1. TiN(111), with a full layer of O in the places of the next N, and H on one O in three, surface Ti atom (bonded to 3 O, and to O of the adsorbate; 0.7 Å above the adsorbate-free surface's top heavy atom) beside reacted N2O (split into N2 (with no bond to the surface) and O (on Ti)), coverage 1.08 per nm²: RPBE ΔSCF on r2SCAN+rVV10 geometries (remark: its lab check passed, but had no case like this; an idealized termination; its calibration, in a metal, may not carry over; other products may be lower) Ti 2p3/2 XPS peak position on a Fermi-referenced binding-energy scale calibrated with one measured line 455.44 eV